Formula, Symmetry, Theory, Remark, Formation energy [eV/atom]
Al1 Rh1 Ru1, Cmcm, r²SCAN+rVV10, doubtful: it includes the strain energy of another functional's geometry, -0.25
Cu2 Gd2 In1, P4/mbm, MACE-MPA-0 (machine-learned potential), -, -0.39
Hf4 Se8 Te2 Zr1, P3m1, HSE06, doubtful: it includes the strain energy of another functional's geometry, -1.43
I6 Ta1 Zr1, P-31m, PET-OMat-S (machine-learned potential), doubtful: it includes the strain energy of another functional's geometry, -0.79
ScAuAg, P4/mmm, LAK, -, -0.50
Ge3 Ta1 Ti1 V1, Imm2, PET-OMat-S (machine-learned potential), -, -0.10
CaIn2Sb, P4/mmm, HSE06, -, -0.44
Ga1 In1 Ni4 Ti2, P4/mmm, PET-OMat-S (machine-learned potential), -, -0.30
Cr2NiPt5, I4/mmm, r2SCAN, -, -0.31
As3 Br1 Cl14, I4/m, r²SCAN+rVV10, doubtful: it includes the strain energy of another functional's geometry, -0.62
VCuSn2, P4/mmm, PET-OMat-S (machine-learned potential), not the ground state, 0.20
Y3Ga2SnGe, Cm, r2SCAN, -, -0.82
Pd2 Sb1 Y1, Fm-3m, mBEEF, -, -0.98
NiAgPd2In2, P3m1, BLYP, -, -0.21
C4H6Cl10Ge4, P-1, PET-MAD-S 1.6+D3(BJ) (machine-learned potential), -, -0.65
Se4 Sn2 Ta1 Te2, P3m1, MACE-MPA-0 (machine-learned potential), doubtful: it includes the strain energy of another functional's geometry, -0.19